Calculated properties

Formula; Symmetry; Case; Functional; Result
Nb2Si3C5; I-4m2, no. 119; -3.6% biaxial strain in the (001) plane; DFT-PBEsol; "density of states within about 0.2 eV of the Fermi level 0.285 states/eV per atom; energy relative to the unstrained cell 33.81 meV/atom; mean in-plane stress, positive in tension -13.27 GPa"
MnP-type WP; -; -; LAK; density of states within about 0.2 eV of the Fermi level 0.344 states/eV per atom
V6MoFe; Pm-3; -; DFT (LDA); density of states within about 0.2 eV of the Fermi level 1.069 states/eV per atom
TiWMoCo; Imm2, no. 44; -; DFT (r2SCAN); "density of states within about 0.2 eV of the Fermi level 0.712 states/eV per atom; mean Fermi velocity 3.967 10⁵ m/s; spin polarisation near the Fermi level 23.18 %; shear modulus (Hill average) 85.42 GPa; Young's modulus (Hill average) 226.4 GPa; largest spin moment on one atom 1.626 μB"